When Sn$_{2}$CSi$_{5}$ in #6 is calculated with PBE, the enthalpy of formation is 0.3 eV/atom.